Calculations on FeCoO₄ (P2/m) with optB88-vdW yield a theoretical band gap of 0.00 eV. Calculations on a (110)-cut slab of nickel monoaluminide (≈8-Å-thick layer) with LDA yield a work function of 4.94 eV. With AM05, we obtain for CsRbH4P2O8 (Pm) a theoretical band gap of 5.33 eV. Calculations on a two-dimensional crystal of ordered MnPSe₀.₅S₂.₅ with PBEsol (remark: not the ground state; doubtful) yield a work function of 5.13 eV.